adsorbed H2 on Al-terminated Al3Ta(110) carrying 2.9 pre-adsorbed I per nm², 1.4 nm² cell / rev-vdW-DF2 (remark: this method missed its lab check on clean surfaces) / adsorption energy (negative if bound): -0.07 eV / change in adsorption energy from the clean surface (positive if weaker): -0.01 eV
bare α-Al2O3(0001), reaction Ta(NtBu)(NEt2)3 → Ta(NtBu)(NEt2)2* + NEt2* (dissociative adsorption), 1.37 nm² cell / r²SCAN+rVV10 / change in the cell's outward dipole (with the products adsorbed, from the surface before the step): 0.29 e Å
As_Ga defect close to the pseudomorphic In0.5Ga0.5As-on-InP(001) interface, 2.3 Å into the In0.5Ga0.5As from interface 1, at a site bonded to 4 As / HSE06 (remark: one site in one model; this method missed its lab check) / vertical level above valence band of In0.5Ga0.5As (charge +1 to 0): 0.59 eV / relaxation energy after the vertical transition (charge +1 to 0): 0.13 eV / vertical level above valence band of In0.5Ga0.5As (charge 0 to +1): 0.34 eV / relaxation energy after the vertical transition (charge 0 to +1): 0.13 eV / mass-weighted displacement ΔQ between the charge states (+1/0): 1.9 amu^½ Å
clean CoSi2(111) with the surface stacking sequence Si/Co/Si, Ti atom (bonded to 4 O, and to Co of the surface) of intact adsorbed Ti(OMe)4, coverage 0.91 per nm² / r²SCAN on r²SCAN+rVV10 geometries / Bader charge of Ti (ground state): 2.02 e / Bader charge of Ti (with the core hole, counting its charge): 1.69 e / adsorbate's gain of Bader electrons with the core hole (which overstates the charge transfer): 1.21
germanium in Fd-3m, no. 227, Pt on Ge's site at the 90° Shockley partial, Burgers vector 1/6⟨112⟩, line along ⟨110⟩, glide plane (111), core structure: glide set, with the double-period reconstruction, one defect per 16.1 Å of line / r2SCAN / distance from Pt to its nearest atom (in the bulk, charge 0): 2.40 Å / Löwdin charge of Pt (in the bulk, charge 0): 0.40 e / relaxation volume (in the bulk, charge 0): -1.4 Å³
Mo(110) + 0.5 ML O (3-fold hollow, 2×1), one impact of a neutral 25 eV Ar atom, incident along the normal, on a line that passes 0.97 Å from Mo 0.1 Å below the top and 1.70 Å from Mo at the top, slab at 0 K, depths below the host's highest atom, negative above it / r²SCAN molecular dynamics (remark: one trajectory, not a mean) / kinetic energy of the slab (at 38 fs): 9.80 eV / kinetic energy of the slab (at 53.2 fs): 11.11 eV / kinetic energy of the slab (at 65.1 fs): 7.38 eV / kinetic energy of the slab (at 76.2 fs): 6.69 eV / kinetic energy of the slab (at 97.8 fs): 5.92 eV / kinetic energy of the slab (at 108.6 fs): 4.59 eV
solid Os(cod)(acac)2, molecular crystal, space group P21/c, 4 formula units per primitive cell, hypothetical packing copied from the Ru analogue / rev-vdW-DF2 / density: 1.898 g/cm³ / lattice constant along the unique axis: 15.966 Å
Ta5N6 in P63/mcm, interstitial Sn / PBEsol on r²SCAN geometries (remark: not checked against measurements; it pushes an atom of Ta off its site) / solution energy (against bulk Sn): 5.78 eV
alpha-quartz GeO2 in P3121, Al on Ge's site next to Y on Ge's site, in its lowest form at each charge / DD-r²SCAN (remark: not checked against measurements) / relaxation volume (charge 0): 16.1 Å³ / slope of the formation energy with tensile biaxial strain in the (001) plane (charge 0): -125 meV/% / slope of the formation energy with tensile strain under uniaxial stress along [100] (charge 0, minimum over orientations): -111 meV/% / slope of the formation energy with tensile strain under uniaxial stress along [100] (charge 0, maximum over orientations): 19 meV/%
N,N-dimethylsilylamine adsorbed on clean Cu(110), coverage 0.93 per nm², intact / r²SCAN+rVV10 (remark: at best metastable, as a reacted form is lower in r2SCAN+rVV10) / deformation energy of the surface: 0.14 eV / deformation energy of the adsorbate: 3.37 eV / interaction energy of the deformed adsorbate and surface: -5.22 eV / nonlocal dispersion term of the adsorption energy: -0.54 eV
indium gallium oxide (amorphous, 1 In per 5 Ga), O atom (bonded to 3 Ga; 3.73 Å from the defect) at an O vacancy holding two H (charge 0; as two H on metals; the missing O was bonded to 3 Ga; nearest metals Ga at 2.0 Å, Ga at 2.1 Å, Ga at 2.5 Å, Ga at 3.4 Å and In at 3.5 Å) / HSE06 on r²SCAN geometries (remark: such values missed their lab check; a learned potential made the glass) / quadrupole coupling C_Q of ¹⁷O: 6.03 MHz
amorphous Ga-Zn oxide (Ga:Zn = 2:1), Zn atom (bonded to 4 O; 3.00 Å from the defect) at an O vacancy holding one H (charge +1; as H on metal; the missing O was bonded to 2 Ga and 1 Zn; nearest metals Ga at 1.7 Å, Zn at 3.0 Å, Ga at 3.0 Å, Ga at 3.2 Å and Ga at 3.5 Å) / LAK on r²SCAN geometries (remark: such values missed their lab check; a learned potential made the glass; includes a lasting rearrangement of the glass) / quadrupole coupling C_Q of ⁶⁷Zn: 32.2 MHz
reaction of H3O⁺(aq) with the SiGe model cluster Ge(SiH3)3-SiH3 that hydrolyzes the Ge–Si bond, 3 further explicit waters, etchant at 1 mol/L, an alternative to the lowest path found, direct path with no adduct / r²SCAN-D4/SMD//B3LYP-D4 (remark: this method missed its lab check; ωB97M-V's barriers for Ge and SiGe are far above those from measured etch rates) / Gibbs energy barrier at 25 °C (largest rise from the reactants or any minimum reached first): 203.4 kJ/mol
V_N + Cl near the Al2O3/Al0.25Ga0.75N(0001) interface, 1.5 Å into the Al0.25Ga0.75N from interface 1, the Ga face, (0001), of Al0.25Ga0.75N against Al2O3 / r2SCAN (remark: one site in one model; not checked against measurements) / binding energy (positive if bound) relative to a free Cl atom (charge 0 before and after): 1.40 eV
(111) face of bare iridium, ordered monolayer of the thiol C12H23F3S (R-SH → RS* + ½ H2, R = 12,12,12-trifluorododecyl), 3.93 molecules per nm², 1 per cell / rev-vdW-DF2 (remark: this kind of calculation missed its lab check; such changes were mostly too negative) / change in work function on coating: -0.84 eV
lead zirconate titanate 50/50 in R3m, no. 160, Ti-site Be, with the pure elements as reservoirs / HSE06 (remark: a hybrid suits this metal reservoir poorly; not checked against measurements) / formation energy with Fermi level in mid gap: 3.98 eV / most stable charge with Fermi level in mid gap: -2 e / formation energy with Fermi level at valence band top (charge 0): 6.88 eV / formation energy with Fermi level at valence band top (charge -2): 7.90 eV
amorphous indium gallium zinc oxide with an atomic ratio of In:Ga:Zn = 4:2:3, O atom (bonded to 1 In, 1 Ga and 1 Zn; 3.24 Å from the defect) at an O vacancy with one H 2.7 Å away (charge -1; as H on metal; the missing O was bonded to 1 In, 1 Ga and 1 Zn; the metals nearest to the vacant site are Zn at 1.8 Å, In at 1.8 Å, In at 2.8 Å, In at 2.9 Å and Ga at 3.1 Å) / HSE06 on r²SCAN geometries (remark: such values missed their lab check; a learned potential made the glass; metals trap two of the electrons, and in HSE06 such forms are almost never as stable as charge +1) / quadrupole coupling C_Q of ¹⁷O: 4.15 MHz
ZrSiO4 in I41/amd, interstitial Cl, in the growth that favours it most, with chemical potentials relative to the elements of -1.2 eV for Cl / r²SCAN with HSE06 band edges (remark: a lower state may be missing; an unsure finite-size correction; not checked against measurements) / formation energy with Fermi level at valence band top (charge +4): 0.95 eV / formation energy with Fermi level at valence band top (charge +3): 1.50 eV
hydroxylated MgO(111), with 13.1 bridging OH per nm², etch step *Mg + *OH + HF(g) → *Mg-F + H2O(g) (HF turning OH into H2O), 0.91 nm² cell / RPBE//r²SCAN+rVV10 (remark: not checked against measurements; the saddle may be that of another motion) / activation barrier (from the adsorbed state): 0.75 eV / transition-state energy (relative to the separated reactants): 0.19 eV / reverse barrier (from the adsorbed products): 1.52 eV
wurtzite AlN in P63mc, Si on Al's site next to Ti on Al's site, charge 0, spin 1, about C1 symmetry, nucleus: Al with 4 N at 1.83 to 1.97 Å, 3.14 Å from the atom with the most spin / HSE06 (remark: the isotropic part lacks core polarization) / isotropic ²⁷Al hyperfine coupling a: 7.42 MHz / axial ²⁷Al hyperfine coupling b (A∥ = a + 2b): 0.66 MHz
amorphous Ga-Zn oxide (Ga:Zn = 5:1), O atom (bonded to 3 Ga; 2.24 Å from the defect) at interstitial H (charge -1; as H on metal; nearest metals Ga at 1.7 Å, Ga at 1.9 Å, Ga at 2.7 Å, Ga at 3.3 Å and Ga at 3.4 Å) / LAK on r²SCAN geometries (remark: such values missed their lab check; a learned potential made the glass; usually not the lowest form at this charge) / quadrupole coupling C_Q of ¹⁷O: 5.21 MHz
4H-carborundum in P63mc, no. 186, defect pair of C-site S and Si-site B, 4H polytype, charge 0, spin 1/2, on the hexagonal site of C and the hexagonal site of Si, about Cs symmetry, nucleus: B with 3 C at 1.69 Å and 1 S at 2.09 Å, part of the defect, 3.61 Å from the atom with the most spin / HSE06 (remark: the cell is far too small for this state; sensitive to the k-mesh; in a test radical the isotropic part was over 25% off the all-electron value) / principal ¹¹B hyperfine value (smallest in size): -0.01 MHz / principal ¹¹B hyperfine value (middle in size): 0.05 MHz / principal ¹¹B hyperfine value (largest in size): 0.42 MHz / core-polarization part of the isotropic ¹¹B hyperfine coupling: -0.07 MHz
amorphous Ga-Zn oxide (Ga:Zn = 1:1), Zn atom (bonded to 4 O; 3.97 Å from the defect) at an O vacancy holding one H (charge +1; as H on metal; the missing O was bonded to 2 Ga and 1 Zn; nearest metals Ga at 1.5 Å, Ga at 2.1 Å, Zn at 2.3 Å, Ga at 3.3 Å and Ga at 3.4 Å) / r2SCAN (remark: not checked against measurements; a learned potential made the glass; without the cell's charged background, about 0.2 eV higher per unit of positive charge; with the core hole its sign may differ) / initial-state Zn 1s binding-energy shift (relative to its element's mean in the defect-free film): -0.46 eV / initial-state Zn 1s binding-energy shift (relative to the same atom without the defect): -0.04 eV
layered hexagonal AlN alloyed with Mg and Hf (16.7% and 16.7% of the cation sublattice, respectively), flat layers imposed, clamped to the wurtzite phase's (0001) plane at -1% biaxial strain, one quasi-random Al32Mg8Hf8N48 cell / r²SCAN+rVV10 / effective coordination number of Al: 3.4 / mean bond length of Al: 1.825 Å / effective coordination number of Mg: 3.8 / mean bond length of Mg: 1.970 Å / effective coordination number of Hf: 4.2 / mean bond length of Hf: 2.015 Å